{"compound": "Rh", "space_group": "Fm-3m", "system": "brittle cleavage on a (111) plane containing an interstitial carbon layer, 4.0 C per nm² or 1 per 4 primitive cells of the plane, neutral cell, cut between atomic planes 2.19 Å apart", "method": "PBEsol on rescaled r2SCAN geometries", "remark": "not checked against measurements; may be of another magnetic state", "change in relaxed cleavage energy per carbon atom (energy of segregation from the crystal to the cleaved surface, negative means embrittlement) [eV]": -0.63, "change in relaxed work of separation ΔW_sep/W_sep,0 relative to the pure crystal [%]": -8.4, "relaxed work of separation W_sep (both surfaces combined) [J/m2]": 4.50}